formula; system; theory; remark; result
oxygen vacancy near the a-Al2O3/a-InGa3Zn2O8 interface; 1.9 Å into the amorphous Al2O3 from interface 1, at a site bonded to 2 Al + 1 Ga; DFT-HSE06; "one site in one model; a nearby site is lower; a lower state of another sort isn't counted; a lower structure may be missing; this method missed its lab check"; effective correlation energy U for defect charge q = +1 -0.49 eV
interstitial oxygen in amorphous indium gallium oxide (In:Ga = 1:1); at a site where it rests at charge 0 as a peroxide ion, with O bonded to Ga at 1.89 Å, In at 2.21 Å, and O bonded to In at 2.15 Å, Ga at 2.27 Å, In at 2.37 Å; DD-PBE0; "a learned potential made the glass; not checked against measurements, and a related check on crystals missed; a single hole may be bound too weakly; one site in one model"; correlation energy U including structural relaxation -0.25 eV